{"compound": "the reaction CCHCHCHCH(C)O* → CHCHCHC* + CCHO* on Ru(10-11)", "method": "optB88-vdW//rev-vdW-DF2", "remark": "the same calculation in rev-vdW-DF2 missed its lab check", "reaction barrier measured from the adsorbed reactant [eV]": 0.43}
{"compound": "the reaction CH3N(CH)CH* → CH3NCH* + CH* on Mo(110)", "method": "optB88-vdW//rev-vdW-DF2", "remark": "the same calculation in rev-vdW-DF2 missed its lab check", "reaction barrier measured from the adsorbed reactant [eV]": 0.65}
{"compound": "the reaction cyclo[CCH2CH2CH(O)CHCH2CH2CH]* → cyclo[CCH(O)CH2CH2CCHCH2CH2]* + H* on Rh(111)", "method": "RPBE//rev-vdW-DF2", "reaction barrier measured from the adsorbed reactant [eV]": 0.26}